Calculated properties

compound; case; method; remark; result
elementary step *CH3CH2I → *C2H5 + *I on Ru(0001) in the presence of 1.9 adsorbed MeCp per nm²; 1.59 nm² cell; harmonic transition-state theory on optB88-vdW//rev-vdW-DF2; "the same calculation in rev-vdW-DF2 missed its lab check on clean surfaces' barriers; any barrier to entering the layer is left out; further bonds break past the saddle"; log10 of the probability of reaction per impinging gas molecule at 300 °C, provided the layer does not block it 0.0
dissociation of adsorbed SiI3OCH3 into adsorbed SiI2OCH3 and I on the O-covered, Si-terminated NbSi2(10-12) surface (11.7 O nm⁻²); 1.53 nm² cell; harmonic transition-state theory on r²SCAN+rVV10//rev-vdW-DF2; "the same calculation in rev-vdW-DF2 missed its lab check on clean surfaces' barriers; the layer has a lower arrangement that the search missed; the surface itself rearranges; the layer rearranges into a higher form than its reference, and a lower one may exist; may include a further rebuilding of the surface; any barrier to entering the layer is left out"; log10 of the probability of reaction per impinging gas molecule at 300 °C, provided the layer does not block it -6.1
reaction Ru(dmbd)(CO)3* → Ru(dmbd)(CO)2* + CO* on Al-terminated RuAl(100) precovered with 22.3 Ru per nm²; 1.61 nm² cell, dmbd: 2,3-dimethylbutadiene; harmonic transition-state theory on optB88-vdW//rev-vdW-DF2; "the same calculation in rev-vdW-DF2 missed its lab check on clean surfaces' barriers; the search may have missed a lower arrangement of the layer; may be too fast, as any rise to the separated fragments isn't counted"; log10 of the reactive sticking coefficient at 300 °C 0.0
loss of one H atom from adsorbed RhH(PF3)4 to the Rh(111) surface, leaving Rh(PF3)4* and H*, at a PF3 precoverage of 1.9 per nm²; 1.57 nm² cell; harmonic transition-state theory on RPBE//rev-vdW-DF2; may be too fast, as any rise to the separated fragments isn't counted; log10 of the probability of reaction per impinging gas molecule at 300 °C, provided the layer does not block it -17.9
elementary step *SiH2I2 → *SiHI2 + *H on Si-terminated C54-TiSi2(111) in the presence of 10.3 preadsorbed CH3 per nm²; 1.36 nm² cell; harmonic transition-state theory on rev-vdW-DF2; "this method missed its lab check on clean surfaces' barriers; the layer has a lower arrangement that the search missed; the surface itself rearranges; counts from the reactant's rearranged layer; may include a further rebuilding of the surface; the barrier may be too low, as DFT didn't follow the whole path"; log10 of the probability of reaction per impinging gas molecule at 300 °C, provided the layer does not block it -12.8
the reaction Cu(P(CH3)3)(Cp)* → Cu(P(CH3)3)* + (Cp)* on Al-terminated θ-CuAl2(001) precovered with 15.9 Al per nm²; 1.83 nm² cell; harmonic transition-state theory on r²SCAN+rVV10//rev-vdW-DF2; "the same calculation in rev-vdW-DF2 missed its lab check on clean surfaces' barriers; the saddle has no imaginary mode on a rigid slab; the saddle is mainly another motion than the bond's breaking; may be too fast, as any rise to the separated fragments isn't counted"; log10 of the reactive sticking coefficient at 300 °C 0.0
dissociation of adsorbed H2O2 into 2 adsorbed OH on Ir(111) at an O precoverage of 9.7 nm⁻²; 1.03 nm² cell; harmonic transition-state theory on RPBE//rev-vdW-DF2; "a structure isn't fully relaxed; the layer rearranges into a higher form than its reference, and a lower one may exist; the search may have missed a lower arrangement of the layer; any barrier to entering the layer is left out"; log10 of the probability of reaction per impinging gas molecule at 300 °C, provided the layer does not block it -8.7
elementary step MoO2I2* → MoO2I* + I* on Si-covered Mo(321) with 5.4 preadsorbed Si atoms per nm²; 1.11 nm² cell; harmonic transition-state theory on r²SCAN+rVV10//rev-vdW-DF2; "the same calculation in rev-vdW-DF2 missed its lab check on clean surfaces' barriers; may be too fast, as any rise to the separated fragments isn't counted"; log10 of the reactive sticking coefficient at 300 °C 0.0